Compound, Space group, System, Functional, Remark, Result, experimental value
Co, P63/mmc, "(20-21) slab, unreconstructed, terrace ending in a close pair of planes, vicinal to (10-10), second lowest-energy edge termination in PBEsol, whose least coordinated atom is Co with 6 neighbours", DFT-PBEsol, not checked against measurements, surface energy 3.15 J/m2, "Co (Fm-3m): mean surface energy = 2.282 J/m² (high temperature, near melting point)"
a free-standing (111) film of 5 cation layers cut from non-polar orthorhombic (Pbcn) HfO2, -, "indexed on a 4.9 × 5.7 × 5.2 Å cell, at +1.5% biaxial strain, bare", r2SCAN+rVV10, not checked against measurements; it may have no barrier to the lower form; only metastable, "surface energy (mean of both faces, relative to the equally strained crystal) 1.70 J/m2; energy relative to the bulk monoclinic (P21/c) phase without strain 662.8 meV per cation; energy above the lowest structure found for this film 73 meV per cation; magnitude of the difference between its faces' vacuum levels 0.00 eV", -
unsupported (001) nanosheet comprising 6 cationic layers of t-Hf0.5Zr0.5O2 (P42/nmc), -, "indexed on a 3.6 × 3.6 × 5.2 Å cell, Hf and Zr in alternate planes, with 2 × (O added as a peroxide) on each face per 26 Å² cell", r2SCAN+rVV10, not checked against measurements; it may have no barrier to the lower form; only metastable, "surface energy (mean of both faces, relative to the crystal and free O2 at 0 K) 2.07 J/m2; energy relative to the bulk monoclinic (P21/c) phase and free O2 at 0 K 647.0 meV per cation; energy above the lowest structure found for this film 11 meV per cation; magnitude of the difference between its faces' vacuum levels 0.00 eV", -
unsupported 6-cation-layer ZrO2 (001) slab cleaved from the antipolar Pbca phase, -, "indexed on a 10.1 × 5.3 × 5.1 Å cell, bare", r2SCAN on r2SCAN+rVV10 geometries, not checked against measurements; it may have no barrier to the lower form; only metastable, surface energy (mean of both faces) 1.78 J/m2; energy relative to the bulk monoclinic (P21/c) phase 530.7 meV per cation; magnitude of the difference between its faces' vacuum levels 0.00 eV, -